DFT results

Q: What does DFT (r2SCAN) give for a Zn atom (bonded to 5 O; 2.51 Å from the defect) at interstitial H (charge +1; as a hydroxyl; nearest metals Zn at 2.2 Å, Zn at 2.3 Å, Zn at 2.5 Å, Zn at 2.8 Å and Zn at 2.9 Å) in a-In-Zn-O (cation ratio In:Zn = 1:5) (remark: such values missed their lab check; a learned potential made the glass)?
A: The ⁶⁷Zn C_Q is -18.5 MHz and the asymmetry parameter η of the electric field gradient tensor is 0.13.